Computed values

At the PET-OMat-S (machine-learned potential) level, Co6AsP [C2, #5] shows a lowest zone-centre optic mode frequency (negative when imaginary) of 75.01 cm⁻¹. According to DFT (PBE), Sr2HfTiO6 [I4/m, #87] (remark: doubtful: it includes the strain energy of another functional's geometry) has a ΔEf of -3.28 eV/atom. At the AM05 level, hexagonal close-packed Nb shows an average DOS within approximately ±0.2 eV of the Fermi level of 1.342 states/eV per atom. According to GFN1-xTB (tight binding), Ga2PAs [C2, #5] has a volume per atom of 23.2 Å³/atom.